Computed values

Crystal & Symmetry & Case & Method & Remark & Result \\
\hline
trigonal BaGaSnH & P3m1 & n-type carriers & r²SCAN + SOC & The undoped crystal's own electrons and holes change the coefficient by 10 μV/K or more up to 10¹⁸ per cm³ at 900 K, and the second set's often at heavier doping and lower temperature too. Those values hang on the gap, and on giving electrons and holes the same relaxation time. r2SCAN usually makes a gap too narrow. HSE06 gives these bands a gap of 0.69 eV & Seebeck coefficient S at T = 900 K and doping concentration 1e+18 cm⁻³ -292 μV/K; Seebeck coefficient S at T = 900 K and doping concentration 1e+19 cm⁻³ -362 μV/K; Seebeck coefficient S at T = 900 K and doping concentration 1e+20 cm⁻³ -228 μV/K; Seebeck coefficient S at T = 900 K and doping concentration 1e+21 cm⁻³ -97 μV/K \\
PtGeO4 & C2/m & electrons & r²SCAN + SOC & - & maximum PF/τ at 300 K 9.3 ×10¹⁰ W/(m K² s); maximum PF/τ at 600 K 32 ×10¹⁰ W/(m K² s); maximum PF/τ at 900 K 56 ×10¹⁰ W/(m K² s) \\
tetragonal Ti2FePtSb2 & I-42d & n-type carriers & r²SCAN + SOC & The undoped crystal's own electrons and holes change the coefficient by 10 μV/K or more up to 10¹⁹ per cm³ at 900 K, and the second set's often at heavier doping and lower temperature too. Those values hang on the gap, and on giving electrons and holes the same relaxation time. HSE06 gives these bands a gap of 1.55 eV & Seebeck coefficient S at T = 300 K and doping concentration 1e+18 cm⁻³ -556 μV/K; Seebeck coefficient S at T = 300 K and doping concentration 1e+19 cm⁻³ -360 μV/K; Seebeck coefficient S at T = 300 K and doping concentration 1e+20 cm⁻³ -175 μV/K; Seebeck coefficient S at T = 300 K and doping concentration 1e+21 cm⁻³ -65 μV/K \\
rhombohedral YBiO3 & R-3 & at 300 K & r2SCAN & - & lattice thermal conductivity 3.3 W/m·K; isotopically pure lattice thermal conductivity 3.3 W/m·K; phonon thermal conductivity for a grain size of 100 nm 2.4 W/m·K; phononic thermal diffusivity 1.4 mm²/s; C_V per unit volume 2.27 MJ/(m³ K); heat-capacity-weighted anharmonic phonon linewidth as a percentage of frequency 4.1 \\
monoclinic Ca5Co2Sc2O12 & C2 & - & r²SCAN+U and HSE06 & - & stiffness matrix element C44 56.5 GPa; stiffness matrix element C55 95.0 GPa; stiffness matrix element C66 66.5 GPa; stiffness matrix element C15 57.1 GPa; stiffness matrix element C25 -2.7 GPa; stiffness matrix element C35 18.8 GPa \\
Ca2NiWO6 & P21/c & at 300 K & r²SCAN+U & - & cubic anharmonic force as a percentage of the harmonic force at classical thermal displacements 15; Γ_4ph as a percentage of Γ_total for heat-carrying phonons 6; percentage contribution of tunneling to thermal conductivity 9 \\
tetragonal ordered AlSb0.5As0.5 & I-42d & holes in the valence band & HSE06 + SOC & - & maximum power factor divided by relaxation time at 300 K with a Seebeck coefficient magnitude of at least 100 μV/K 6.8 ×10¹⁰ W/(m K² s); maximum power factor divided by relaxation time at 600 K with a Seebeck coefficient magnitude of at least 100 μV/K 25 ×10¹⁰ W/(m K² s) \\
ZnInAlO4 & Cmcm & Al 2p core level, reference: aluminium, in space group 225 & r2SCAN & - & binding energy E_B (E_VBM = 0) 71.86 eV; binding energy shift ΔE_B -0.84 eV; initial-state CLS -3.13 eV; final-state contribution to the core-level shift 2.29 eV \\
monoclinic Mn3FeB4 & Pm & - & PBEsol & - & current-weighted electron mean free path at 300 K 4.2 nm; current spin polarization (majority spin positive) -43 % \\
TaRhSn & F-43m & at 600 K & r2SCAN & - & cubic anharmonic force as a percentage of the harmonic force at classical thermal displacements 17; Γ_4ph as a percentage of Γ_total for heat-carrying phonons 6; percentage contribution of tunneling to thermal conductivity 1 \\
Mg2ZnO3 & Cc & at 600 K & r2SCAN & - & upper cut-off frequency enclosing 50% of the integrated spectral thermal conductivity κ(ω) 83 1/cm; upper cut-off frequency enclosing 90% of the integrated spectral thermal conductivity κ(ω) 244 1/cm \\
NaSnP & P63mc & holes & r²SCAN + SOC & The undoped crystal's own electrons and holes change the coefficient by 10 μV/K or more up to 10¹⁹ per cm³ at 900 K, and the second set's often at heavier doping and lower temperature too. Those values hang on the gap, and on giving electrons and holes the same relaxation time. r2SCAN usually makes a gap too narrow. HSE06 gives these bands a gap of 1.04 eV & Seebeck coefficient S at T = 900 K and doping concentration 1e+18 cm⁻³ 165 μV/K; Seebeck coefficient S at T = 900 K and doping concentration 1e+19 cm⁻³ 453 μV/K; Seebeck coefficient S at T = 900 K and doping concentration 1e+20 cm⁻³ 272 μV/K; Seebeck coefficient S at T = 900 K and doping concentration 1e+21 cm⁻³ 90 μV/K \\